At the revPBE level, MnTiCa$_2$O$_6$ in No. 123 (P = 12 GPa) (remark: not the ground state; doubtful) shows an electronic density of states near the Fermi level (within about 0.2 eV) of 0.041 states/eV per atom and a degree of spin polarisation around E$_F$ of 96.37 %.
According to DFT (PBE), a 2D form of ReWS$_4$ has an electronic density of states near the Fermi level (within about 0.2 eV) of 0.538 states/eV per atom.
According to DFT (LDA), CoIn in No. 221 has an electronic density of states near the Fermi level (within about 0.2 eV) of 0.777 states/eV per atom, a mean magnitude of the group velocity on the Fermi surface of 2.928 10⁵ m/s, a degree of spin polarisation around E$_F$ of 23.15 % and a largest local magnetic moment (spin contribution) of 0.224 Bohr magnetons.
At the RPBE level, ordered W$_{0.5}$Mo$_{0.5}$Co$_3$ in No. 187 (biaxially strained by -0.5% in the (0001) plane) shows an electronic density of states near the Fermi level (within about 0.2 eV) of 0.761 states/eV per atom, a degree of spin polarisation around E$_F$ of -3.71 % and a largest local magnetic moment (spin contribution) of 0.306 Bohr magnetons.
According to MS2, Pd6GeSi2 in P-6 has an electronic density of states near the Fermi level (within about 0.2 eV) of 0.213 states/eV per atom.
According to PBE+D3, CdZnCa$_4$Li$_2$ in No. 166 has an electronic density of states near the Fermi level (within about 0.2 eV) of 0.971 states/eV per atom.
At the DFT (LDA) level, niobium phosphide in No. 225 shows an electronic density of states near the Fermi level (within about 0.2 eV) of 0.695 states/eV per atom.
At the DFT (r2SCAN) level, AgIn$_2$Sr in No. 123 (under uniaxial strain of -1.5% in the [100] direction) shows an electronic density of states near the Fermi level (within about 0.2 eV) of 0.326 states/eV per atom and a mean magnitude of the group velocity on the Fermi surface of 7.790 10⁵ m/s.